With DFT-LDA, we obtain for Hg5Se4Te (R3m, No. 160) (uniaxial [0001] strain of +2.4%, laterally clamped) an elastic strain energy of 4.380 meV per atom and a σ_uniaxial (tensile > 0) of 1.972 GPa.
With rigid-ion Morse (force field), we obtain for SrAl2O4 (C2) (+1.5% biaxial strain in the (010) plane, other dimensions held) an elastic strain energy of 2.980 meV per atom and a mean in-plane stress σ_∥ (positive = tensile) of 2.325 GPa.